First-principles data

RPBE//rev-vdW-DF2 gives Cu(P(CH3)3)Cp adsorbed on Al-terminated θ-CuAl2(001) precovered with 6.6 CH3 per nm² (lateral cell area: 1.83 nm²) (remark: the same calculation in rev-vdW-DF2 missed its lab check on clean surfaces; it binds differently on the clean surface) an adsorption energy relative to that on the clean surface (positive = destabilized) of 0.77 eV.
r²SCAN+rVV10//rev-vdW-DF2 predicts that IrF6 adsorbed on an IrSi(011) slab (axes b < a < c), Si-terminated and precovered with 7.6 I per nm² (lateral cell area: 1.57 nm²) (remark: the same calculation in rev-vdW-DF2 missed its lab check on clean surfaces; the layer rearranges into a higher form than its reference, and a lower one may exist; it may split as it lands) has an adsorption energy relative to that on the clean surface (positive = destabilized) of 2.01 eV.
rev-vdW-DF2 predicts that CH3CH2OH adsorbed on CH2CHCH2-precovered Ru(0001) with 2.9 CH2CHCH2 per nm² (lateral cell area: 1.02 nm²) (remark: this method missed its lab check on clean surfaces; it binds differently on the clean surface) has an adsorption energy relative to that on the clean surface (positive = destabilized) of 0.22 eV.
RPBE//rev-vdW-DF2 predicts that SiHCl3 on Ni/Si-terminated NiSi(111) with preadsorbed Cp (1.9 nm⁻²) (lateral cell area: 1.54 nm²) (remark: the same calculation in rev-vdW-DF2 missed its lab check on clean surfaces; the clean surface's cell may differ in width) has an adsorption energy relative to that on the clean surface (positive = destabilized) of -0.07 eV.
optB88-vdW//rev-vdW-DF2 gives SiH3CH3 on Si-terminated Mo3Si(110) with 8.9 Cl atoms per nm² preadsorbed (lateral cell area: 1.35 nm²) (remark: the same calculation in rev-vdW-DF2 missed its lab check on clean surfaces; it binds differently on the clean surface) an adsorption energy relative to that on the clean surface (positive = destabilized) of 1.04 eV.
optB88-vdW//rev-vdW-DF2 gives SiH4* on Si-terminated CoSi2(111) at a preadsorbed Cp coverage of 4.0 nm⁻² (lateral cell area: 1.49 nm²) (remark: the same calculation in rev-vdW-DF2 missed its lab check on clean surfaces; the layer has a lower arrangement that the search missed; the clean surface's cell may differ in width) an adsorption energy relative to that on the clean surface (positive = destabilized) of -0.09 eV.
RPBE//rev-vdW-DF2 predicts that SiH3CH3 adsorbed on Si-terminated MnP-type RhSi(011) (axes b < a < c) precovered with 8.8 CH3 per nm² (lateral cell area: 1.58 nm²) (remark: the same calculation in rev-vdW-DF2 missed its lab check on clean surfaces; the layer rearranges into a lower form than its reference; the search may have missed a lower arrangement of the layer; it binds differently on the clean surface) has an adsorption energy relative to that on the clean surface (positive = destabilized) of -0.05 eV.
r²SCAN+rVV10//rev-vdW-DF2 gives Mo(PhMe) adsorbed on Mo(110) precovered with 9.1 O per nm² (lateral cell area: 1.75 nm²) (remark: the same calculation in rev-vdW-DF2 missed its lab check on clean surfaces; an adsorbate's ring lies on the surface, and has nearly left its metal; the clean surface was searched harder than the layer; the clean surface's cell may differ in width; it binds differently on the clean surface) an adsorption energy relative to that on the clean surface (positive = destabilized) of 0.68 eV.
rev-vdW-DF2 predicts that adsorbed BH2 on Ir(211) with preadsorbed F at 14.6 atoms/nm² (lateral cell area: 1.09 nm²) (remark: this method missed its lab check on clean surfaces; the layer rearranges into a higher form than its reference, and a lower one may exist; an adsorbed state may be short-lived; the layer has a lower arrangement that the search missed) has an adsorption energy relative to that on the clean surface (positive = destabilized) of 0.63 eV.
RPBE//rev-vdW-DF2 predicts that Ni(CH2CHCH2)Cp adsorbed on Ni-terminated δ-Ni2Si(100) (axes b < a < c) precovered with 2.9 N(CH3)2 per nm² (lateral cell area: 1.05 nm²) (remark: the same calculation in rev-vdW-DF2 missed its lab check on clean surfaces; it binds differently on the clean surface) has an adsorption energy relative to that on the clean surface (positive = destabilized) of 2.78 eV.
optB88-vdW//rev-vdW-DF2 predicts that SiHI2 adsorbed on Si-terminated C54-TiSi2(111) precovered with 3.9 (Cp) per nm² (1.82 nm² cell) (remark: the same calculation in rev-vdW-DF2 missed its lab check on clean surfaces; the layer rearranges into a higher form than its reference, and a lower one may exist; an adsorbed state may be short-lived; the layer has a lower arrangement that the search missed; the clean surface's cell may differ in width) has an adsorption energy relative to that on the clean surface (positive = destabilized) of 1.14 eV.
RPBE//rev-vdW-DF2 gives SiH3Cl on Si-terminated NbSi2(10-12) with 16.3 F atoms per nm² preadsorbed (lateral cell area: 1.53 nm²) (remark: the same calculation in rev-vdW-DF2 missed its lab check on clean surfaces; the surface itself rearranges; an adsorbed state may be short-lived; it may split as it lands; the layer has a lower arrangement that the search missed; may include a further rebuilding of the surface; it binds differently on the clean surface) an adsorption energy relative to that on the clean surface (positive = destabilized) of 0.37 eV.
r²SCAN+rVV10//rev-vdW-DF2 predicts that SiHCl2 adsorbed on Si-terminated tetragonal MoSi2(112) precovered with 3.6 (Cp) per nm² (lateral cell area: 1.65 nm²) (remark: the same calculation in rev-vdW-DF2 missed its lab check on clean surfaces; the layer rearranges into a higher form than its reference, and a lower one may exist; an adsorbed state may be short-lived; the search may have missed a lower arrangement of the layer; the clean surface's cell may differ in width) has an adsorption energy relative to that on the clean surface (positive = destabilized) of 1.13 eV.
RPBE//rev-vdW-DF2 predicts that Al(CH3)3 adsorbed on Rh(111) precovered with 1.9 acac per nm² (1.57 nm² cell, acac: acetylacetonate) (remark: the same calculation in rev-vdW-DF2 missed its lab check on clean surfaces; an adsorbed state may be short-lived; the clean surface's cell may differ in width) has an adsorption energy relative to that on the clean surface (positive = destabilized) of 0.76 eV.
rev-vdW-DF2 gives Al(CH3)3 adsorbed on Al/Co-terminated CoAl(110) precovered with 3.3 CH2CHCH2 per nm² (0.91 nm² cell) (remark: this method missed its lab check on clean surfaces; an adsorbed state may be short-lived; it may split as it lands) an adsorption energy relative to that on the clean surface (positive = destabilized) of 0.39 eV.
rev-vdW-DF2 predicts that RuH2(PF3)4 adsorbed on Al-terminated RuAl(100) precovered with 14.9 Al per nm² (1.61 nm² cell) (remark: this method missed its lab check on clean surfaces; an adsorbed state may be short-lived; the layer is metastable) has an adsorption energy relative to that on the clean surface (positive = destabilized) of 0.01 eV.
r²SCAN+rVV10//rev-vdW-DF2 predicts that AlCl3 adsorbed at 6.6 I nm⁻² precoverage on the Al-terminated γ-TiAl(110) surface (lateral cell area: 1.37 nm²) (remark: the same calculation in rev-vdW-DF2 missed its lab check on clean surfaces; the surface itself rearranges; may include a further rebuilding of the surface; the slab's lower magnetic state isn't used; it binds differently on the clean surface) has an adsorption energy relative to that on the clean surface (positive = destabilized) of 1.26 eV.
RPBE//rev-vdW-DF2 gives adsorbed H2 on IrAl(110) (mixed Al/Ir termination, CH3 precoverage 8.8 nm⁻²) (lateral cell area: 1.02 nm²) (remark: the same calculation in rev-vdW-DF2 missed its lab check on clean surfaces; it may split as it lands) an adsorption energy relative to that on the clean surface (positive = destabilized) of 0.00 eV.
rev-vdW-DF2 predicts that SiH3SiH2/TaSi2(10-12) (Si-terminated, Si precoverage 11.8 nm⁻²) (lateral cell area: 1.53 nm²) (remark: this method missed its lab check on clean surfaces; the clean surface was searched harder than the layer) has an adsorption energy relative to that on the clean surface (positive = destabilized) of 0.44 eV.
optB88-vdW//rev-vdW-DF2 predicts that WF6 on Si-terminated tetragonal WSi2(112) with 6.4 preadsorbed Cl atoms per nm² (lateral cell area: 1.24 nm²) (remark: the same calculation in rev-vdW-DF2 missed its lab check on clean surfaces; the surface itself rearranges; the layer has a lower arrangement that the search missed; may include a further rebuilding of the surface; it binds differently on the clean surface) has an adsorption energy relative to that on the clean surface (positive = destabilized) of 0.70 eV.
rev-vdW-DF2 predicts that SiH3Cl on Si-terminated NiSi2(111) with 15.6 Ni atoms per nm² preadsorbed (lateral cell area: 1.15 nm²) (remark: this method missed its lab check on clean surfaces; it binds differently on the clean surface) has an adsorption energy relative to that on the clean surface (positive = destabilized) of -1.51 eV.
r²SCAN+rVV10//rev-vdW-DF2 predicts that Co(acac)3 adsorbed on Co/Si-terminated CoSi(100) precovered with 10.2 H per nm² (1.56 nm² cell, acac: acetylacetonate) (remark: the same calculation in rev-vdW-DF2 missed its lab check on clean surfaces; the slab's lower magnetic state isn't used; it binds differently on the clean surface) has an adsorption energy relative to that on the clean surface (positive = destabilized) of 1.77 eV.
RPBE//rev-vdW-DF2 gives SiH4 adsorbate on RuSi(110) in the CsCl structure, terminated by both Ru and Si, carrying 14.4 preadsorbed Si per nm² (lateral cell area: 0.97 nm²) (remark: the same calculation in rev-vdW-DF2 missed its lab check on clean surfaces; an adsorbed state may be short-lived; it may split as it lands; it binds differently on the clean surface) an adsorption energy relative to that on the clean surface (positive = destabilized) of 1.03 eV.